Ga₂GeO₅ in Cmcm, germanium on the gallium site by HSE (remark: further charges may be stable) → (+1/0) donor level above the valence band 4.53 eV, donor ionization energy (+1/0) 0.02 eV
Y₅ScMg₄ (101) surface in P4/mmm, YMg termination above YMg and YSc by r²SCAN → direction-averaged surface stress (tensile positive) 1.5 N/m
PbₓY₁₋ₓTe (x = 0.5) in Fm3̄m, statistically disordered mixed crystal by r2SCAN+rVV10 (remark: The cell didn't keep the structure that is given, since its atoms moved up to 2.0 Å from their sites, so its values are those of a distorted form) → ΔE_mix -2.5 meV atom⁻¹, interaction parameter of mixing Ω_mix -0.020 eV per shared site, D_calc 6.76 g/cm3, excess volume relative to Vegard's law 7.9 %
gallium phosphide (GaP), Alᵢ diffusion, q = +1 by r²SCAN → migration energy (Em) for three-dimensional transport 1.33 eV
Ba2Zr7O16 in R-3, interstitial O by HSE → (+2/0) transition level above the valence band 1.14 eV, (+2/0) transition level below the conduction band 4.28 eV, (0/-2) transition level above the valence band 2.32 eV, (0/-2) transition level below the conduction band 3.10 eV
1T-hafnium diselenide (0001) surface in P3̄m1, Se termination above Hf, from the bulk band edges by r2SCAN+rVV10 → ionization potential 5.87 eV
LiScO2 in I41/amd, N on O's site, in the growth that favours it most by r2SCAN with HSE06 band edges → defect formation energy at mid-gap 1.47 eV
olivine-type calcium orthogermanate, hydrogen in an interstitial position, at the defect's most favorable μ limit by r2SCAN with HSE06 band edges → defect formation energy at mid-gap 0.67 eV